compound & symmetry & method & result \\
\hline
LiLa2SbN4 & P21/m & r²SCAN+rVV10 & density 6.44 g/cc; energy of cohesion 4.93 eV atom⁻¹ \\
K2FeAs2 & Ibam & r2SCAN meta-GGA & density 3.26 g/cc; energy of cohesion 2.86 eV atom⁻¹; D(EF) 0.461 per eV per atom \\